Calculated properties

- Ag1 As1 Si1 Zr1 (space group P4/nmm): SevenNet-l3i5 (machine-learned potential) volume 18 Å³/atom